First-principles data

Compound; System; Functional; Voronoi spin population of the atom [electrons]
baddeleyite-type HfO2; point defect Rh_{Hf}, charge -2, spin 1/2, about C1 symmetry, nucleus: Rh with 5 O at 2.02 to 2.20 Å, part of the defect and with the most spin; r2SCAN on HSE06 geometries; 0.810